Computed values

amorphous InGaZnO4 of low density (4.75 g/cm³), O atom (bonded to 2 In, 1 Ga and 1 Zn; 3.53 Å from the defect) at an O vacancy (charge 0; the missing O was bonded to 3 In and 1 Ga; nearest metals In at 1.6 Å, In at 2.2 Å, In at 2.5 Å, Ga at 2.6 Å and Zn at 3.4 Å)
functional: r2SCAN meta-GGA
remark: such values missed their lab check; a learned potential made the glass
¹⁷O quadrupolar coupling constant C_Q: -1.86 MHz
quadrupolar asymmetry parameter η_Q: 0.60

a-InGaO (In:Ga = 1:1), O atom (bonded to 2 In and 2 Ga at 1.94 to 2.28 Å), defect-free quenched configuration #3
functional: LAK on r²SCAN geometries
remark: such values missed their lab check; a learned potential made the glass; the sign means little, as η is near 1
¹⁷O quadrupolar coupling constant C_Q: -1.05 MHz

amorphous In-Ga-Zn oxide (In:Ga:Zn = 10:1:1), O atom (bonded to 4 In at 2.16 to 2.23 Å) (the higher in coupling of 2 such), defect-free, quenched sample 2
functional: HSE06 on r²SCAN geometries
remark: such values missed their lab check; a learned potential made the glass
¹⁷O quadrupolar coupling constant C_Q: 1.76 MHz

amorphous In-Ga-Zn-O (In:Ga:Zn = 2:1:1), O atom (of a hydroxyl; neighbours Ga at 1.98 Å (which has 5 O), In at 2.32 Å (5 O), In at 2.34 Å (5 O); H at 0.986 Å; 0.99 Å from the defect) at interstitial H (charge +1; as a hydroxyl; nearest metals Ga at 2.4 Å, In at 2.7 Å, In at 2.8 Å, Ga at 2.9 Å and Zn at 3.0 Å)
functional: LAK on r²SCAN geometries
remark: such values missed their lab check; a learned potential made the glass
¹⁷O quadrupolar coupling constant C_Q: -5.13 MHz
quadrupolar asymmetry parameter η_Q: 0.48

amorphous In-Ga-Zn oxide (In:Ga:Zn = 1:3:2), O atom (bonded to 2 Ga and 2 Zn at 1.86 to 2.11 Å), defect-free, quenched sample 4
functional: r2SCAN meta-GGA
remark: such values missed their lab check; a learned potential made the glass
¹⁷O quadrupolar coupling constant C_Q: -2.10 MHz
quadrupolar asymmetry parameter η_Q: 0.36

amorphous In-Ga-Zn-O (In:Ga:Zn = 4:2:3), O atom (bonded to 2 In and 2 Zn; 2.79 Å from the defect) at an O vacancy holding one H (charge +1; as H on metal; the missing O was bonded to 1 In, 1 Ga and 2 Zn; nearest metals Zn at 1.8 Å, Zn at 2.1 Å, In at 2.5 Å, Ga at 2.9 Å and Zn at 3.4 Å)
functional: r2SCAN meta-GGA
remark: such values missed their lab check; a learned potential made the glass
¹⁷O quadrupolar coupling constant C_Q: 3.13 MHz
quadrupolar asymmetry parameter η_Q: 0.80

amorphous In-Zn oxide (In:Zn = 2:1), O atom (bonded to 3 In and 1 Zn at 2.06 to 2.35 Å), defect-free, quenched sample 2
functional: LAK on r²SCAN geometries
remark: such values missed their lab check; a learned potential made the glass
¹⁷O quadrupolar coupling constant C_Q: 3.93 MHz

amorphous In-Ga-Zn-O (In:Ga:Zn = 3:1:2), O atom (bonded to 3 In and 1 Zn; 2.88 Å from the defect) at interstitial H (charge -1; as H on metal; nearest metals In at 1.7 Å, In at 3.1 Å, In at 3.3 Å, Ga at 3.6 Å and Zn at 3.7 Å)
functional: HSE06 on r²SCAN geometries
remark: such values missed their lab check; a learned potential made the glass; usually not the lowest form at this charge; the sign means little, as η is near 1
¹⁷O quadrupolar coupling constant C_Q: -1.98 MHz

amorphous In-Ga-Zn-O (In:Ga:Zn = 3:2:1), O atom (bonded to 2 In and 1 Zn at 1.96 to 2.07 Å), defect-free quenched configuration #2
functional: LAK on r²SCAN geometries
remark: such values missed their lab check; a learned potential made the glass
¹⁷O quadrupolar coupling constant C_Q: 4.66 MHz

amorphous In-Ga-Zn-O (In:Ga:Zn = 4:1:1), O atom (bonded to 1 In, 1 Ga and 2 Zn; 3.65 Å from the defect) at an O vacancy (charge +2; the missing O was bonded to 3 In and 1 Zn; nearest metals In at 2.3 Å, In at 2.4 Å, In at 2.4 Å, Zn at 2.7 Å and Ga at 3.6 Å)
functional: HSE06 on r²SCAN geometries
remark: such values missed their lab check; a learned potential made the glass; includes a lasting rearrangement of the glass
¹⁷O quadrupolar coupling constant C_Q: -2.79 MHz

amorphous In-Ga-Zn-O (In:Ga:Zn = 1:4:1), O atom (bonded to 1 In, 2 Ga and 1 Zn at 1.88 to 2.41 Å), defect-free quenched configuration #1
functional: LAK on r²SCAN geometries
remark: such values missed their lab check; a learned potential made the glass
¹⁷O quadrupolar coupling constant C_Q: -3.39 MHz

amorphous In-Ga-Zn-O (In:Ga:Zn = 3:1:1), O atom (bonded to 2 In, 1 Ga and 1 Zn at 1.91 to 2.24 Å) (the lower in coupling of 2 such), defect-free quenched configuration #1
functional: LAK on r²SCAN geometries
remark: such values missed their lab check; a learned potential made the glass; the sign means little, as η is near 1
¹⁷O quadrupolar coupling constant C_Q: -1.84 MHz

amorphous In-Ga-Zn-O (In:Ga:Zn = 5:1:3), O atom (bonded to 1 Ga and 2 Zn; 3.51 Å from the defect) at interstitial H (charge +1; as a hydroxyl; nearest metals Ga at 2.4 Å, Zn at 2.5 Å, Zn at 2.6 Å, Zn at 3.1 Å and Ga at 3.2 Å)
functional: LAK on r²SCAN geometries
remark: such values missed their lab check; a learned potential made the glass; includes a lasting rearrangement of the glass
¹⁷O quadrupolar coupling constant C_Q: 3.20 MHz

amorphous In-Ga-Zn-O (In:Ga:Zn = 5:1:6), O atom (bonded to 1 In and 3 Zn; 2.55 Å from the defect) at an O vacancy holding two H (charge +2; as one H on metal and a hydroxyl; the missing O was bonded to 1 In and 3 Zn; nearest metals Zn at 1.8 Å, In at 2.0 Å, Zn at 2.4 Å, Zn at 2.4 Å and In at 3.6 Å)
functional: r2SCAN meta-GGA
remark: such values missed their lab check; a learned potential made the glass; includes a lasting rearrangement of the glass
¹⁷O quadrupolar coupling constant C_Q: 3.76 MHz
quadrupolar asymmetry parameter η_Q: 0.62

a-InGaO (In:Ga = 1:2), O atom (bonded to 2 In and 2 Ga; 2.89 Å from the defect) at an O vacancy (charge 0; the missing O was bonded to 2 In and 2 Ga; nearest metals Ga at 1.5 Å, In at 1.9 Å, In at 2.3 Å, Ga at 2.5 Å and Ga at 3.4 Å)
functional: r2SCAN meta-GGA
remark: such values missed their lab check; a learned potential made the glass
¹⁷O quadrupolar coupling constant C_Q: 2.94 MHz
quadrupolar asymmetry parameter η_Q: 0.11

amorphous In-Ga-Zn-O (In:Ga:Zn = 2:1:2), O atom (bonded to 2 In and 1 Zn at 2.00 to 2.10 Å), defect-free quenched configuration #1
functional: LAK on r²SCAN geometries
remark: such values missed their lab check; a learned potential made the glass
¹⁷O quadrupolar coupling constant C_Q: -2.90 MHz

a-InZnO (In:Zn = 1:1), O atom (bonded to 3 In and 1 Zn; 3.46 Å from the defect) at interstitial H (charge -1; as H on metal; nearest metals In at 1.7 Å, In at 1.9 Å, In at 2.7 Å, In at 2.8 Å and In at 3.4 Å)
functional: r2SCAN meta-GGA
remark: such values missed their lab check; a learned potential made the glass; usually not the lowest form at this charge
¹⁷O quadrupolar coupling constant C_Q: -1.31 MHz
quadrupolar asymmetry parameter η_Q: 0.57

amorphous In-Ga-Zn-O (In:Ga:Zn = 1:1:2), O atom (bonded to 1 In, 1 Ga and 1 Zn; 2.79 Å from the defect) at an O vacancy holding one H (charge +1; as H on metal; the missing O was bonded to 1 In and 2 Zn; nearest metals Zn at 1.8 Å, In at 2.0 Å, Zn at 2.8 Å, Zn at 2.9 Å and Zn at 3.0 Å)
functional: r2SCAN meta-GGA
remark: such values missed their lab check; a learned potential made the glass
¹⁷O quadrupolar coupling constant C_Q: 6.26 MHz
quadrupolar asymmetry parameter η_Q: 0.20

amorphous Ga2O3, O atom (bonded to 3 Ga; 2.90 Å from the defect) at an O vacancy holding one H (charge -1; as H on metal; the missing O was bonded to 3 Ga; nearest metals Ga at 1.3 Å, Ga at 1.6 Å, Ga at 2.6 Å, Ga at 3.5 Å and Ga at 3.5 Å)
functional: LAK on r²SCAN geometries
remark: such values missed their lab check; a learned potential made the glass; metals trap two of the electrons, and in HSE06 such forms are almost never as stable as charge +1
¹⁷O quadrupolar coupling constant C_Q: 4.65 MHz

a-InGaO (In:Ga = 3:1), O atom (bonded to 3 In and 1 Ga; 3.22 Å from the defect) at interstitial H (charge -1; as H on metal; nearest metals In at 1.8 Å, In at 2.0 Å, Ga at 2.8 Å, In at 3.0 Å and Ga at 3.1 Å)
functional: LAK on r²SCAN geometries
remark: such values missed their lab check; a learned potential made the glass; usually not the lowest form at this charge
¹⁷O quadrupolar coupling constant C_Q: 1.54 MHz

amorphous In-Ga-Zn oxide (In:Ga:Zn = 2:2:1), O atom (of a hydroxyl; neighbours Zn at 1.98 Å (which has 4 O), In at 2.16 Å (5 O); H at 0.983 Å; 0.98 Å from the defect) at interstitial H (charge -1; as a hydroxyl; nearest metals In at 2.5 Å, Zn at 2.5 Å, In at 2.9 Å, Zn at 3.0 Å and In at 3.2 Å)
functional: HSE06 on r²SCAN geometries
remark: such values missed their lab check; a learned potential made the glass; metals trap two of the electrons, and in HSE06 such forms are almost never as stable as charge +1; includes a lasting rearrangement of the glass
¹⁷O quadrupolar coupling constant C_Q: 5.60 MHz
quadrupolar asymmetry parameter η_Q: 0.68

a-InZnO (In:Zn = 1:3), O atom (bonded to 4 In at 2.18 to 2.25 Å), defect-free quenched configuration #3
functional: HSE06 on r²SCAN geometries
remark: such values missed their lab check; a learned potential made the glass
¹⁷O quadrupolar coupling constant C_Q: -2.25 MHz

amorphous Ga-Zn oxide (Ga:Zn = 1:2), O atom (bonded to 1 Ga and 2 Zn; to 1 Ga and 3 Zn without the defect; 3.19 Å from the defect) at an O vacancy holding two H (charge 0; as two H on metals; the missing O was bonded to 2 Ga and 1 Zn; nearest metals Ga at 1.8 Å, Zn at 2.0 Å, Zn at 2.5 Å, Zn at 2.6 Å and Zn at 3.5 Å)
functional: HSE06 on r²SCAN geometries
remark: such values missed their lab check; a learned potential made the glass; includes a lasting rearrangement of the glass
¹⁷O quadrupolar coupling constant C_Q: 3.85 MHz

a-GaZnO (Ga:Zn = 2:1), O atom (bonded to 1 Ga and 2 Zn; 3.66 Å from the defect) at an O vacancy (charge 0; the missing O was bonded to 1 Ga and 2 Zn; nearest metals Zn at 1.3 Å, Ga at 1.8 Å, Zn at 2.8 Å, Ga at 3.0 Å and Zn at 3.1 Å)
functional: r2SCAN meta-GGA
remark: such values missed their lab check; a learned potential made the glass; includes a lasting rearrangement of the glass
¹⁷O quadrupolar coupling constant C_Q: 5.74 MHz
quadrupolar asymmetry parameter η_Q: 0.10

a-GaZnO (Ga:Zn = 1:5), O atom (bonded to 4 Zn at 1.92 to 2.11 Å), defect-free quenched configuration #1
functional: HSE06 on r²SCAN geometries
remark: such values missed their lab check; a learned potential made the glass
¹⁷O quadrupolar coupling constant C_Q: 3.13 MHz